Simulation summary

| Crystal | System | Method | Remark | Thermodynamic transition level ε(+6/0) relative to the valence band maximum of amorphous InGaZn$_{4}$O$_{7}$ [eV] |
|---|---|---|---|---|
| N_O-H complex near the a-HfO$_{2}$/a-InGaZn$_{4}$O$_{7}$ interface | 6.7 Å deep in a-InGaZn$_{4}$O$_{7}$, measured from interface 1 | HSE | one site in one model; the glass itself may hold the carrier; the passivant doesn't stay bonded at the defect; includes a wider rearrangement of the stack; an unsure charge correction; its depth differs with its charge; this method missed its lab check | 1.83 |